DFT (PBEsol) predicts that SrCaCo2O5 [Pmmm] (-0.8% biaxial strain in the (001) plane) has a longest distance from O to its first shell of neighbours of 1.996 Å and a strain normal to the (001) plane of 0.538 %.

DFT (PBEsol) gives K3TaNb2O9 [Cm] ((001) biaxial strain, ε = +2%) a longest distance from O to its first shell of neighbours of 2.211 Å and a strain normal to the (001) plane of -1.555 %.